{"compound": "SiOCH, modeled as methylated amorphous SiO2 with 2.8 Si-CH3 and 1.4 OH per nm²", "system": "reaction [C5H9N2]* + RuO4 → [C5H9N2]O2RuO2* at a full inhibitor layer of 1,3-dimethylimidazol-2-ylidene (bound by IMe + H* → C5H9N2*; 0.7 per nm²), 1.45 nm² periodic slab, gas held at 10 Pa", "method": "transition-state theory on rev-vdW-DF2//r2SCAN+rVV10", "remark": "not checked against measurements; a product has no bond to the surface, and might desorb; an unconfirmed saddle; one patch of a glass that a learned potential made; the product can fall back, so it assumes a further step that takes 1 s; the slab may have a lower form; with estimated vibrations", "log10 of the net turnover frequency in s⁻¹ at 150 °C, neglecting competing reactions": -5.0, "log10 of the net turnover frequency in s⁻¹ at 250 °C, neglecting competing reactions": -6.5, "log10 of the net turnover frequency in s⁻¹ at 350 °C, neglecting competing reactions": -7.5}
{"compound": "β-phase Si3N4(0001) covered by 6.0 OH and 6.0 NH per nm²", "system": "reaction O-H* + MoO2Cl2 → O-MoO2Cl* + HCl at a full inhibitor layer of (dimethylamino)trimethylsilane (bound by SiMe3(NMe2) + H* → SiC3H9* + C2H7N; 2.0 per nm²), 1.50 nm² periodic slab, gas held at 10 Pa", "method": "transition-state theory on HSE06-D3(BJ)//r2SCAN+rVV10", "remark": "not checked against measurements; from a constrained structure, not a true saddle; the slab has a lower form; with estimated vibrations", "log10 of the net turnover frequency in s⁻¹ at 250 °C, neglecting competing reactions": -7.3, "log10 of the net turnover frequency in s⁻¹ at 400 °C, neglecting competing reactions": -5.7, "log10 of the net turnover frequency in s⁻¹ at 550 °C, neglecting competing reactions": -4.7}